Simulation summary

Task: estimate the rVV10 result for rhombohedral TiSHI [R3m].
Answer: me* 1.33 m0

Q: What does DFT-r2SCAN give for rhombohedral ordered Ge₁.₅Si₁.₅C₄ [R3m]?
A: The me* is 0.27 m0.

Q: What does r²SCAN+D3(BJ)-ATM give for tetragonal BaSr₂AlO₄F [I4/mcm] (ε_biax = -0.8% in the (110) plane) (remark: doubtful)?
A: The me* is 1.11 m0.

Q: What does r²SCAN+rVV10 give for ZrW2O8 [P-3m1]?
A: The me* is 0.80 m0.

Task: estimate the DFT-r2SCAN result for ScIn2BN4 [R3m].
Answer: me* 0.13 m0

Task: estimate the DFT-HSE06 result for trigonal SrB₂O₃F₂ [P31m].
Answer: me* 0.50 m0

Task: estimate the DFT-PBEsol result for orthorhombic BaPbZr₂O₆ [Pmm2].
Answer: me* 0.68 m0

Task: estimate the DFT-PBEsol result for orthorhombic BaCu₂GeS₄ [I222].
Answer: me* 0.39 m0

Q: What does DFT-r2SCAN give for monoclinic Na₂ZnSiS₄ [Pc]?
A: The me* is 0.33 m0.

Q: What does DFT-r2SCAN give for tetragonal Hf₄Pd₄TlInSb₂ [I4̄] (remark: doubtful)?
A: The me* is 0.52 m0.

Task: estimate the MS-B86bl result for hexagonal Sb₂O₃ [P6₃mc] (under 4 GPa pressure).
Answer: me* 0.38 m0

Q: What does SCAN+rVV10 give for tetragonal ordered Cd₀.₅Mg₀.₅S [I4̄2d]?
A: The me* is 0.24 m0.

Q: What does PBEsol+D3(BJ) give for AsFCl2 [Cm] (remark: doubtful)?
A: The me* is 1.01 m0.

Q: What does BLYP give for β-tridymite SiO2 [P63/mmc]?
A: The me* is 0.61 m0.
Experiment gives SiO2 (amorphous) an electron mass of 0.5 m_e (film, tunnelling effective mass, thermally grown thin oxide, Fowler-Nordheim tunnelling).

Task: estimate the DFT (LDA) result for Cu2ZnCdGa2S6 [P1] (-2.4% biaxial strain in the (001) plane).
Answer: me* 0.13 m0

Task: estimate the DFT-r2SCAN result for tetragonal ordered MgS₀.₈Te₀.₂ [I4̄].
Answer: me* 0.25 m0